Simulation summary

We ran DD-r2SCANH on YSi2NbO8 (I-4m2, no. 119) and found that its calculated band gap is 5.03 eV.
We ran r²SCAN on Co2CdP2 (I4/mmm, no. 139) ((100) biaxial strain, ε = +0.75%) (remark: without LO-TO splitting) and found that its highest zone-center phonon is 445 cm⁻¹.
We ran r2SCAN+rVV10 on pyrophyllite dehydroxylate (Al2Si4O11) and found that its calculated band gap is 4.84 eV.
When Tl2HSBr (P21/m, no. 11) (under uniaxial strain of +2% in the [100] direction) is calculated with HLE17, the calculated smallest direct gap is 2.919 eV.
We ran PBEsol on ordered Rb0.5Na0.5LiS (P4mm, no. 99) and found that its hole mass (harmonic mean over directions) is 1.074 m_e, its shear modulus (Hill average) is 14.13 GPa, its Young's modulus (Hill average) is 35.68 GPa, its elastic constant C11 is 62.72 GPa and its elastic constant C12 is 4.38 GPa.
When zinc-blende strontia is calculated with AFQMC, the bulk modulus is 64 GPa. In the lab, SrO (Fm-3m) shows a bulk modulus of 84.4 GPa (240 K, from single-crystal elastic constants).
When SnNiNb (F-43m, no. 216) (under 1.5 GPa) is calculated with OFR2, the volume is 17.3 Å³ per atom.
We ran HISS on CsKH2S2 (Pm) (+2% biaxial strain in the (100) plane) and found that its calculated band gap is 4.54 eV.
When ordered In0.75Ga0.25Te0.25Se0.5S0.25 (Cm, no. 8) is calculated with LDA (remark: doubtful: it includes the strain energy of another functional's geometry), the energy of mixing from In4TeSe2S and Ga4TeSe2S in the Cm structure is 24.32 meV/atom.
When ordered Hg0.5Cd0.5S0.5Te0.5 (R3m, no. 160) is calculated with PET-OMAD-S (machine-learned potential), the bulk modulus is 46 GPa.
We ran r²SCAN on delafossite silver aluminum oxide (R-3m, no. 166) and found that its lowest optical phonon at the zone centre (negative if imaginary) is 96.72 cm⁻¹, its mean lattice thermal conductivity at 300 K is 45.77 W/(m K), its lattice thermal conductivity across the c axis at 300 K is 48.48 W/(m K), its lattice thermal conductivity along the c axis at 300 K is 40.34 W/(m K) and its mean lattice thermal conductivity at 300 K with a single isotope of each element is 46.33 W/(m K).
When ordered CaI0.5Cl1.5 (Cm, no. 8) is calculated with rVV10, the formation energy is -2.45 eV per atom.